HSE06-D3(BJ)//r2SCAN+rVV10 gives the reaction NH3(g) + C2H5* → NH2* + C2H6(g) (exchange with a surface group; the molecule's H atom bonds to the surface group's C atom, and the rest of the molecule stays on the surface) at a surface Al atom on otherwise bare AlN(11-20) surface (with H bonded to a neighboring N, cell area 1.07 nm²) (remark: its k-points omit Γ, so the gap may be too wide) a slab LUMO energy relative to vacuum after the reaction step (any gaseous product removed) of -1.81 eV. HSE06-D3(BJ)//r2SCAN+rVV10 gives the reaction O-H* + BEt3 → O-BEt2* + C2H6 (first ligand exchange) on α-cristobalite SiO<sub>2</sub>(101) at a hydroxyl coverage of 4.9 nm⁻² (one OH per silanol Si) (lateral cell size 1.63 nm²) a slab LUMO energy relative to vacuum after the reaction step (any gaseous product removed) of -1.25 eV. r2SCAN+rVV10 predicts that the reaction Si-H* + Ta(NMe2)5 → Si-NMe2* + TaH(NMe2)4 (ligand's swap with surface hydrogen) on H/Si(100)-(2×1) with one H at each end of every dimer (lateral cell size 1.18 nm²) (remark: its k-points omit Γ, so the gap may be too wide) has a slab LUMO energy relative to vacuum after the reaction step (any gaseous product removed) of -3.29 eV. HSE06-D3(BJ)//r2SCAN+rVV10 predicts that the etch step (*Ge)(*Si)GeF2 + HF(g) + H2O(g) → (*Ge)GeF3 + *SiH + H2O(g) (HF breaking the Ge-Si back bond, with H2O as the proton's relay; once the site has reacted with 1 HF) on Si0.5Ge0.5(100)-(2×1), with one H on each dimer atom (at the Ge that starts bonded to F at 1.75, F at 1.77, Si at 2.39 and Ge at 2.43 Å, whose 2.39 Å bond breaks, 1.22 nm² cell) (remark: its k-points omit Γ, so the gap may be too wide; one random arrangement of the alloy) has a lowest unoccupied energy level of the slab relative to vacuum after the reaction step and removal of any gaseous product of -3.68 eV. r2SCAN+rVV10 gives the etch step (*Ge)(*GeH)2Ge• + NF3(g) → (*Ge)(*GeH)2GeF + NF2(g) (the dangling bond taking F from NF3) on hydrogen-terminated germanium (110) with one Ge-H bond per top-layer atom (1.36 nm² slab model) (remark: its k-points omit Γ, so the gap may be too wide) a lowest unoccupied energy level of the slab relative to vacuum after the reaction step and removal of any gaseous product of -3.05 eV. HSE06-D3(BJ)//r2SCAN+rVV10 predicts that the reaction Ga-N-H* + AlMe3 → Ga-N-AlMe2* + CH4 (next cycle's ligand exchange; following N-H* + GaMe3 → N-GaMe2* + CH4 and then N-GaMe2* + NH3 → N-GaMe(NH2)* + CH4 and then N-GaMe(NH2)* + NH3 → N-Ga(NH2)2* + CH4; the grafted Ga is bonded to one N and one NH2 of the surface) on β-Si3N4(0001) with 6.0 NH2 and 6.0 NH per nm² (1.50 nm² cell) has a slab LUMO energy relative to vacuum after the reaction step (any gaseous product removed) of -0.96 eV.